Calculated properties

DFT (r2SCAN) run on CaYO2(O2) (space group #8) finished: closest O–O contact distance = 1.33 Å, Y–O nearest-neighbor distance = 2.15 Å, Ca–O nearest-neighbor distance = 2.26 Å
r2SCAN+rVV10 run on PaCl5 (space group #15) finished: Pa–Cl nearest-neighbor distance = 2.48 Å
DFT (r2SCAN) run on LiSr2CoN2 (space group P42/mnm) finished: Co–N nearest-neighbor distance = 1.79 Å, Li–N nearest-neighbor distance = 2.01 Å, Sr–N nearest-neighbor distance = 2.64 Å
DFT (r2SCAN) run on YbRu2Ge2 (space group #139) finished: Ru–Ge nearest-neighbor distance = 2.42 Å, Yb–Ru nearest-neighbor distance = 3.25 Å
r2SCAN+U run on CeO (space group #225) finished: Ce–O nearest-neighbor distance = 2.53 Å
r2SCAN+U run on HoCrTeO6 (space group #163) finished: Te–O nearest-neighbor distance = 1.93 Å, Cr–O nearest-neighbor distance = 1.99 Å, Ho–O nearest-neighbor distance = 2.28 Å
DFT (r2SCAN) run on Ca2SiO4 (space group P21/c) finished: Si–O nearest-neighbor distance = 1.62 Å, Ca–O nearest-neighbor distance = 2.29 Å
DFT (r2SCAN) run on SrBiCuOSe2 (space group #11) finished: Bi–O nearest-neighbor distance = 2.07 Å, Sr–O nearest-neighbor distance = 2.48 Å, Cu–Se nearest-neighbor distance = 2.49 Å
DFT (r2SCAN) run on ordered CuGa0.5Al0.5S2 (space group #121) finished: Al–S nearest-neighbor distance = 2.28 Å, Cu–S nearest-neighbor distance = 2.29 Å, Ga–S nearest-neighbor distance = 2.30 Å
r2SCAN+rVV10 run on C4H14CdCl2N2O5S (space group #4) finished: H–O nearest-neighbor distance = 0.97 Å, N–H nearest-neighbor distance = 1.04 Å, H–C nearest-neighbor distance = 1.09 Å, O–S nearest-neighbor distance = 1.47 Å, H–Cl nearest-neighbor distance = 2.25 Å, Cd–O nearest-neighbor distance = 2.31 Å
r2SCAN+U+rVV10 run on NH4Ni(HCO2)Cl2 (space group #15) finished: N–H nearest-neighbor distance = 1.02 Å, H–C nearest-neighbor distance = 1.10 Å, C–O nearest-neighbor distance = 1.26 Å, Ni–O nearest-neighbor distance = 2.04 Å, H–Cl nearest-neighbor distance = 2.41 Å
DFT (r2SCAN) run on AgSi2BO6 (space group #15) finished: B–O nearest-neighbor distance = 1.45 Å, Si–O nearest-neighbor distance = 1.61 Å, Ag–O nearest-neighbor distance = 2.21 Å